Computed values

FeCo2SnN (P4/mmm) | r²SCAN | number of electrons in occupied 3d states per Fe atom 6.7 | occupied Fe 3d band centre relative to E_F -3.14 eV | number of electrons in occupied 3d states per Co atom 7.9 | occupied Co 3d band centre relative to E_F -2.11 eV | number of electrons in occupied 5s states per Sn atom 1.4 | occupied Sn 5s band centre relative to E_F -9.30 eV
Y2NiRu (Amm2) | r²SCAN | unscreened plasma energy of the conduction electrons 2.38 eV | minimum unscreened ħω_p over polarizations 2.17 eV | lowest bulk plasmon energy 9.59 eV | total solar absorptance of an opaque surface 41 % | luminous transmittance of a 10 nm thick film 20 % | hyperbolic spectral bandwidth Δ(ħω) 0.00 eV
CaLaCuSi3 (Fmmm) | r²SCAN | mean atoms-in-molecules (AIM) basin volume for Ca 14.2 Å^3 | mean atoms-in-molecules (AIM) basin volume for La 22.5 Å^3 | mean atoms-in-molecules (AIM) basin volume for Cu 19.3 Å^3 | mean atoms-in-molecules (AIM) basin volume for Si 23.0 Å^3
SrTiPt (P4/nmm) | r²SCAN | unscreened plasma energy of the conduction electrons 3.32 eV | minimum unscreened ħω_p over polarizations 1.39 eV | lowest bulk plasmon energy 10.83 eV | total solar absorptance of an opaque surface 54 % | luminous transmittance of a 10 nm thick film 36 % | hyperbolic spectral bandwidth Δ(ħω) 0.00 eV